Simulation summary

(101)-oriented alpha-cristobalite SiO2 with 4.9 Q3 Si-OH surface sites per nm², band of the Si-O stretch of OH bonded to Si (mixed with the motion of the slab's own bonds; bend of OH bonded to Si; the higher in wavenumber of 2 such; 5 modes per cell) at the reacting site after the step O-H* + HfCp2Cl2 → O-Hf(C5H5)2Cl* + HCl, cell covering 1.6 square nanometres by rev-vdW-DF2 (remark: not checked against measurements; the product may have lower forms) → infrared intensity (per cell, field normal to the surface) 110 km/mol